At the r²SCAN level, WMoO6 in P21/c shows a shear modulus of 47 GPa and a Young's modulus of 100 GPa.
According to r²SCAN, TiRhBi in F-43m has a shear modulus of 46 GPa and a Young's modulus of 124 GPa.